Simulation summary

r²SCAN+U predicts that UGeO4 [I41/a] has a NN Ge–O separation of 1.77 Å and a NN U–O separation of 2.32 Å.